Computed values

DFT-r2SCAN predicts that MgHfPd (space group No. 129) has an imaginary part of the dielectric constant due to interband transitions at 0.5 eV of 29, an imaginary part of the dielectric constant due to interband transitions at 0.75 eV of 29, an imaginary part of the dielectric constant due to interband transitions at 1 eV of 19, an imaginary part of the dielectric constant due to interband transitions at 1.25 eV of 16, an imaginary part of the dielectric constant due to interband transitions at 1.5 eV of 19 and an imaginary part of the dielectric constant due to interband transitions at 2 eV of 21.